Computed values

PtSnS₃Se (Ima2), neutral point defect S_Pt, supercell of 24 atoms | r2SCAN | mean radial shift ⟨Δr⟩ of the defect's first neighbours (negative if inward): 0.084 Å | maximum host-atom displacement: 0.165 Å
SnMgO₂ (Pm), neutral point defect v_Mg (site 2 of 3), supercell of 24 atoms | rev-vdW-DF2 | mean radial shift ⟨Δr⟩ of the defect's first neighbours (negative if inward): 0.204 Å | maximum host-atom displacement: 0.907 Å
2H-aluminum monophosphide, neutral point defect v_P, supercell of 36 atoms | PBEsol | mean radial shift ⟨Δr⟩ of the defect's first neighbours (negative if inward): -0.209 Å | maximum host-atom displacement: 0.349 Å
Zr₂S₂SeTe (P3m1), neutral point defect v_Te, supercell of 24 atoms | PBE+D3(BJ) | mean radial shift ⟨Δr⟩ of the defect's first neighbours (negative if inward): 0.192 Å | maximum host-atom displacement: 0.357 Å
w-aluminium nitride, neutral point defect v_Al, supercell of 36 atoms | PBEsol | mean radial shift ⟨Δr⟩ of the defect's first neighbours (negative if inward): 0.189 Å | maximum host-atom displacement: 0.212 Å
Nb₃TaAl₄O₁₆ (Immm), neutral point defect v_Al (site 2 of 2), supercell of 24 atoms | r2SCAN | mean radial shift ⟨Δr⟩ of the defect's first neighbours (negative if inward): 0.220 Å | maximum host-atom displacement: 0.355 Å
ZrNbF6 (Fm-3m), neutral Zr vacancy, 32-atom cell | r2SCAN | mean radial shift ⟨Δr⟩ of the defect's first neighbours (negative if inward): 0.222 Å | maximum host-atom displacement: 0.222 Å
Ga3Al4PAs6 (Cm), neutral As-on-Al antisite (site 1 of 4), 42-atom cell | PBEsol | mean radial shift ⟨Δr⟩ of the defect's first neighbours (negative if inward): 0.124 Å | maximum host-atom displacement: 0.132 Å
AlIn₂SbAs₂ (P3m1), neutral point defect Al_Sb, supercell of 24 atoms | PBEsol | mean radial shift ⟨Δr⟩ of the defect's first neighbours (negative if inward): -0.105 Å | maximum host-atom displacement: 0.166 Å
SnSi₂ (P3m1), neutral point defect v_Sn (site 2 of 2), supercell of 24 atoms | PBEsol | mean radial shift ⟨Δr⟩ of the defect's first neighbours (negative if inward): -0.790 Å | maximum host-atom displacement: 2.664 Å
In₂MnO₄ (Fd3̄m), neutral point defect In_Mn, supercell of 28 atoms | PBEsol | mean radial shift ⟨Δr⟩ of the defect's first neighbours (negative if inward): 0.045 Å | maximum host-atom displacement: 0.045 Å
TaVC₂ (I4₁/amd), neutral point defect Ta_V, supercell of 32 atoms | PBEsol | mean radial shift ⟨Δr⟩ of the defect's first neighbours (negative if inward): 0.038 Å | maximum host-atom displacement: 0.090 Å
gallium(III) antimonide (I4̄m2), neutral point defect Sb_Ga, supercell of 32 atoms | r2SCAN | mean radial shift ⟨Δr⟩ of the defect's first neighbours (negative if inward): 0.118 Å | maximum host-atom displacement: 0.330 Å
NiBe₃ (I4/mmm), neutral point defect v_Ni, supercell of 36 atoms | PBEsol | mean radial shift ⟨Δr⟩ of the defect's first neighbours (negative if inward): -0.014 Å | maximum host-atom displacement: 0.253 Å
Sn₂ZnCdO₆ (R3), neutral point defect Sn_Zn, supercell of 40 atoms | PBEsol | mean radial shift ⟨Δr⟩ of the defect's first neighbours (negative if inward): 0.024 Å | maximum host-atom displacement: 0.165 Å
Al5PAs4 (R3m), neutral As vacancy (site 1 of 4), 40-atom cell | PBEsol | mean radial shift ⟨Δr⟩ of the defect's first neighbours (negative if inward): -0.250 Å | maximum host-atom displacement: 0.530 Å
C54 titanium disilicide (Fddd), neutral point defect v_Ti, biaxially strained by +2.4% in the (001) plane, cell of 36 atoms | PBE | mean radial shift ⟨Δr⟩ of the defect's first neighbours (negative if inward): -0.036 Å | maximum host-atom displacement: 0.145 Å
PbGeO3 (R3c), neutral Ge vacancy, 30-atom cell | PBE | mean radial shift ⟨Δr⟩ of the defect's first neighbours (negative if inward): 0.220 Å | maximum host-atom displacement: 0.654 Å
B2TaNbO8 (I-4m2), neutral Ta-on-B antisite (site 2 of 2), 48-atom cell | PBE | mean radial shift ⟨Δr⟩ of the defect's first neighbours (negative if inward): 0.318 Å | maximum host-atom displacement: 0.329 Å
CoKO₂ (I4̄), neutral point defect v_O, supercell of 32 atoms | PBE | mean radial shift ⟨Δr⟩ of the defect's first neighbours (negative if inward): 0.321 Å | maximum host-atom displacement: 0.516 Å
Zn₇S₄Se₂Te (R3m), neutral point defect v_Zn (site 4 of 7), supercell of 42 atoms | r2SCAN | mean radial shift ⟨Δr⟩ of the defect's first neighbours (negative if inward): -0.234 Å | maximum host-atom displacement: 0.263 Å
zinc-blende titanium(IV) carbide (F4̄3m), neutral point defect v_Ti, supercell of 32 atoms | LDA | mean radial shift ⟨Δr⟩ of the defect's first neighbours (negative if inward): 0.347 Å | maximum host-atom displacement: 0.347 Å
osmium diselenide (Pa3̄), neutral point defect v_Os, supercell of 24 atoms | r2SCAN | mean radial shift ⟨Δr⟩ of the defect's first neighbours (negative if inward): 0.041 Å | maximum host-atom displacement: 0.044 Å
Ba2LaNbO6 (C2/m), neutral Nb-on-La antisite, 40-atom cell | r2SCAN | mean radial shift ⟨Δr⟩ of the defect's first neighbours (negative if inward): -0.268 Å | maximum host-atom displacement: 0.474 Å